According to HSE06, SrRhCoP2 (space group I-4m2) has a volume of 17.1 Å³ per atom.
According to PBEsol, Sr2Ru2NiIrAs4 (space group C222) (-1.2% biaxial strain in the (010) plane) has a volume of 18.9 Å³ per atom.
At the r2SCAN level, intermetallic Ba4Ca4Ga3Sn (space group P1) shows a volume of 37.0 Å³ per atom.
At the r2SCAN+SOC level, cubic perovskite BaOsO3 (at 12 GPa) shows a volume of 12.3 Å³ per atom.
At the HISS level, the magnesium copper antimonide Mg2Cu3Sb (space group R-3m) shows a volume of 16.7 Å³ per atom.
According to SevenNet-l3i5+D3(BJ) (machine-learned potential), Al2Ti4O11 (space group P-1) has a volume of 13.4 Å³ per atom.
According to LDA, the cesium indium selenide CsInSe2 (space group C2/c) has a volume of 34.4 Å³ per atom.
According to LDA, Mo3SnS7Te (space group P3m1) has a volume of 18.7 Å³ per atom.